DFT results

We ran a collision-limit estimate on ωB97M(2)//PBE0-D3(BJ) on the gas-phase reaction Ru(hfac)2(CO)2 → Ru(hfac)2(CO) + CO (hfac: hexafluoroacetylacetonato) (remark: not checked against measurements) and found that its upper-limit estimate of log10(k_∞ / s⁻¹) at T = 200 °C is -1.9, its upper-limit estimate of log10(k_∞ / s⁻¹) at T = 300 °C is 1.6 and its upper-limit estimate of log10(k_∞ / s⁻¹) at T = 400 °C is 4.0.
When the gas-phase reaction [Al(NEtMe)3]2 → 2 Al(NEtMe)3 is calculated with a collision-limit estimate on ωB97M(2)//PBE0-D3(BJ) (remark: not checked against measurements), the upper-limit estimate of log10(k_∞ / s⁻¹) at T = 200 °C is 0.1, the upper-limit estimate of log10(k_∞ / s⁻¹) at T = 300 °C is 3.9 and the upper-limit estimate of log10(k_∞ / s⁻¹) at T = 400 °C is 6.6.
When the gas-phase reaction Cu(nacnac)(thf) → Cu(nacnac) + THF (nacnac: N,N'-dimethyl-2,4-pentanediiminato, thf: tetrahydrofuran) is calculated with a collision-limit estimate on PBE0-D3(BJ) (remark: not checked against measurements; at the collision or kT/h limit), the upper-limit estimate of log10(k_∞ / s⁻¹) at T = 200 °C is 13.0.
We ran a collision-limit estimate on ωB97M-V//PBE0-D3(BJ) on the gas-phase reaction Ti(nBu)Cl3 → TiCl3 + nBu (remark: not checked against measurements; unsure, as CCSD(T) disagrees) and found that its upper-limit estimate of log10(k_∞ / s⁻¹) at T = 200 °C is -2.0, its upper-limit estimate of log10(k_∞ / s⁻¹) at T = 300 °C is 1.8 and its upper-limit estimate of log10(k_∞ / s⁻¹) at T = 400 °C is 4.4.
We ran a collision-limit estimate on CCSD(T)//PBE0-D3(BJ) on the gas-phase reaction P(SiH3)3 → P(SiH3)2 + SiH3 (remark: not checked against measurements) and found that its upper-limit estimate of log10(k_∞ / s⁻¹) at T = 200 °C is -15.0, its upper-limit estimate of log10(k_∞ / s⁻¹) at T = 300 °C is -9.1 and its upper-limit estimate of log10(k_∞ / s⁻¹) at T = 400 °C is -5.0.
When the gas-phase reaction Zn(allyl)Cl → ZnCl + allyl is calculated with a collision-limit estimate on PBE0-D3(BJ) (remark: not checked against measurements), the upper-limit estimate of log10(k_∞ / s⁻¹) at T = 200 °C is -7.5, the upper-limit estimate of log10(k_∞ / s⁻¹) at T = 300 °C is -3.1 and the upper-limit estimate of log10(k_∞ / s⁻¹) at T = 400 °C is 0.0.
When the gas-phase reaction [Ga(NHtBu)3]2 → 2 Ga(NHtBu)3 is calculated with a collision-limit estimate on ωB97M(2)//PBE0-D3(BJ) (remark: not checked against measurements), the upper-limit estimate of log10(k_∞ / s⁻¹) at T = 200 °C is 4.3, the upper-limit estimate of log10(k_∞ / s⁻¹) at T = 300 °C is 7.4 and the upper-limit estimate of log10(k_∞ / s⁻¹) at T = 400 °C is 9.6.
We ran a collision-limit estimate on r2SCAN-D4//PBE0-D3(BJ) on the gas-phase reaction AsEtCl2 → AsCl2 + Et (remark: not checked against measurements) and found that its upper-limit estimate of log10(k_∞ / s⁻¹) at T = 200 °C is -5.5, its upper-limit estimate of log10(k_∞ / s⁻¹) at T = 300 °C is -1.1 and its upper-limit estimate of log10(k_∞ / s⁻¹) at T = 400 °C is 2.0.
When the gas-phase reaction AsMe3 → AsMe2 + Me is calculated with a collision-limit estimate on ωB97M(2)//PBE0-D3(BJ) (remark: not checked against measurements), the upper-limit estimate of log10(k_∞ / s⁻¹) at T = 200 °C is -12.0, the upper-limit estimate of log10(k_∞ / s⁻¹) at T = 300 °C is -6.7 and the upper-limit estimate of log10(k_∞ / s⁻¹) at T = 400 °C is -2.9.
We ran a collision-limit estimate on ωB97M(2)//PBE0-D3(BJ) on the gas-phase reaction SiMe3(Me-amd) → SiMe3 + Me-amd (Me-amd: N,N'-dimethylacetamidinato) (remark: not checked against measurements) and found that its upper-limit estimate of log10(k_∞ / s⁻¹) at T = 200 °C is -24.9, its upper-limit estimate of log10(k_∞ / s⁻¹) at T = 300 °C is -17.0 and its upper-limit estimate of log10(k_∞ / s⁻¹) at T = 400 °C is -11.5.
We ran a collision-limit estimate on ωB97M(2)//PBE0-D3(BJ) on the gas-phase reaction AgCp → Ag + Cp (remark: not checked against measurements) and found that its upper-limit estimate of log10(k_∞ / s⁻¹) at T = 200 °C is -0.6, its upper-limit estimate of log10(k_∞ / s⁻¹) at T = 300 °C is 2.4 and its upper-limit estimate of log10(k_∞ / s⁻¹) at T = 400 °C is 4.4.
We ran a collision-limit estimate on r2SCAN-D4//PBE0-D3(BJ) on the gas-phase reaction SeCl(NiPr2) → SeCl + NiPr2 (remark: not checked against measurements) and found that its upper-limit estimate of log10(k_∞ / s⁻¹) at T = 200 °C is -4.6, its upper-limit estimate of log10(k_∞ / s⁻¹) at T = 300 °C is -0.5 and its upper-limit estimate of log10(k_∞ / s⁻¹) at T = 400 °C is 2.4.
We ran a collision-limit estimate on CCSD(T)//PBE0-D3(BJ) on the gas-phase reaction MoO2(acac)2 → MoO2(acac) + acac (acac: acetylacetonato) (remark: not checked against measurements) and found that its upper-limit estimate of log10(k_∞ / s⁻¹) at T = 200 °C is -14.1, its upper-limit estimate of log10(k_∞ / s⁻¹) at T = 300 °C is -7.9 and its upper-limit estimate of log10(k_∞ / s⁻¹) at T = 400 °C is -3.6.
When the gas-phase reaction AsI2 → AsI + I is calculated with a collision-limit estimate on ωB97M-V//PBE0-D3(BJ) (remark: not checked against measurements), the upper-limit estimate of log10(k_∞ / s⁻¹) at T = 200 °C is -4.2, the upper-limit estimate of log10(k_∞ / s⁻¹) at T = 300 °C is -0.8 and the upper-limit estimate of log10(k_∞ / s⁻¹) at T = 400 °C is 1.6.
We ran a collision-limit estimate on PBE0-D3(BJ) on the gas-phase reaction SnCl3(NMe2) → SnCl2(NMe2) + Cl (remark: not checked against measurements) and found that its upper-limit estimate of log10(k_∞ / s⁻¹) at T = 200 °C is -17.0, its upper-limit estimate of log10(k_∞ / s⁻¹) at T = 300 °C is -11.0 and its upper-limit estimate of log10(k_∞ / s⁻¹) at T = 400 °C is -6.7.
When the gas-phase reaction Cu(nacnac)(C2H4) → Cu(nacnac) + C2H4 (nacnac: N,N'-dimethyl-2,4-pentanediiminato) is calculated with a collision-limit estimate on PBE0-D3(BJ) (remark: not checked against measurements), the upper-limit estimate of log10(k_∞ / s⁻¹) at T = 200 °C is 3.3, the upper-limit estimate of log10(k_∞ / s⁻¹) at T = 300 °C is 5.9 and the upper-limit estimate of log10(k_∞ / s⁻¹) at T = 400 °C is 7.8.
We ran a collision-limit estimate on ωB97M-V//PBE0-D3(BJ) on the gas-phase reaction [In(OiPr)3]2 → 2 In(OiPr)3 (remark: not checked against measurements) and found that its upper-limit estimate of log10(k_∞ / s⁻¹) at T = 200 °C is -6.7, its upper-limit estimate of log10(k_∞ / s⁻¹) at T = 300 °C is -2.1 and its upper-limit estimate of log10(k_∞ / s⁻¹) at T = 400 °C is 1.0.
We ran a collision-limit estimate on CCSD(T)//PBE0-D3(BJ) on the gas-phase reaction BH2I → BH2 + I (remark: not checked against measurements) and found that its upper-limit estimate of log10(k_∞ / s⁻¹) at T = 200 °C is -23.3, its upper-limit estimate of log10(k_∞ / s⁻¹) at T = 300 °C is -16.4 and its upper-limit estimate of log10(k_∞ / s⁻¹) at T = 400 °C is -11.5.
We ran a collision-limit estimate on r2SCAN-D4//PBE0-D3(BJ) on the gas-phase reaction In(acnac) → In + acnac (acnac: 4-methylamino-3-penten-2-onato) (remark: not checked against measurements; spin-orbit coupling is treated only roughly) and found that its upper-limit estimate of log10(k_∞ / s⁻¹) at T = 200 °C is -20.6, its upper-limit estimate of log10(k_∞ / s⁻¹) at T = 300 °C is -14.1 and its upper-limit estimate of log10(k_∞ / s⁻¹) at T = 400 °C is -9.5.
We ran a collision-limit estimate on r2SCAN-D4//PBE0-D3(BJ) on the gas-phase reaction Ba(iPr-fmd)2 → Ba(iPr-fmd) + iPr-fmd (iPr-fmd: N,N'-diisopropylformamidinato) (remark: not checked against measurements) and found that its upper-limit estimate of log10(k_∞ / s⁻¹) at T = 200 °C is -21.4, its upper-limit estimate of log10(k_∞ / s⁻¹) at T = 300 °C is -13.9 and its upper-limit estimate of log10(k_∞ / s⁻¹) at T = 400 °C is -8.7.
When the gas-phase reaction [BH2(NMe2)]2 → 2 BH2(NMe2) is calculated with a collision-limit estimate on CCSD(T)//PBE0-D3(BJ) (remark: not checked against measurements), the upper-limit estimate of log10(k_∞ / s⁻¹) at T = 200 °C is 10.8 and the upper-limit estimate of log10(k_∞ / s⁻¹) at T = 300 °C is 12.4.
We ran a collision-limit estimate on PBE0-D3(BJ) on the gas-phase reaction MoCl2(OH)3 → MoCl2(OH)2 + OH (remark: not checked against measurements) and found that its upper-limit estimate of log10(k_∞ / s⁻¹) at T = 200 °C is -13.0, its upper-limit estimate of log10(k_∞ / s⁻¹) at T = 300 °C is -7.5 and its upper-limit estimate of log10(k_∞ / s⁻¹) at T = 400 °C is -3.7.
When the gas-phase reaction La(SiMe3)Cl2 → LaCl2 + SiMe3 is calculated with a collision-limit estimate on ωB97M(2)//PBE0-D3(BJ) (remark: not checked against measurements), the upper-limit estimate of log10(k_∞ / s⁻¹) at T = 200 °C is -6.5, the upper-limit estimate of log10(k_∞ / s⁻¹) at T = 300 °C is -2.1 and the upper-limit estimate of log10(k_∞ / s⁻¹) at T = 400 °C is 1.0.
We ran a collision-limit estimate on ωB97M-V//PBE0-D3(BJ) on the gas-phase reaction HfCl3Br → HfCl3 + Br (remark: not checked against measurements) and found that its upper-limit estimate of log10(k_∞ / s⁻¹) at T = 200 °C is -30.2, its upper-limit estimate of log10(k_∞ / s⁻¹) at T = 300 °C is -22.0 and its upper-limit estimate of log10(k_∞ / s⁻¹) at T = 400 °C is -16.3.